compound  symmetry  system  method  calculated Eg [eV]  measured
orthorhombic tin(II) sulfide  Pnma  -  GW (G0W0 from PBE)  1.27  band gap 1.1 eV (orthorhombic, approximate)
Pb2BiTaO6  Pmm2  -  rev-vdW-DF2  1.34  -
Mg14CuMnO16  P4/mmm  -2.4% biaxial strain in (001), no Poisson relaxation  rVV10  0.00  -
indium monobromide  -  2D slab  PBE+SOC  2.39  -